Simulation summary

## Rb2SeBr4 (space group I4/mmm), bromine-site iodine, 1 in every 16 substituted
HSE06 results
lattice parameter a: 7.822 angstrom
unit-cell edge length c: 9.275 angstrom
mean dopant–nearest-neighbour distance: 2.738 angstrom
relative change in volume per atom: 1.496 %